When AsF$_{2}$⁻ formation by electron attachment to gas-phase AsF$_{2}$Br with loss of a neutral bromine atom is calculated with PBE0-D3(BJ)//ωB97X-D3(BJ) (remark: not checked against measurements), the 0 K thermochemical limit for the reaction is 1.82 eV.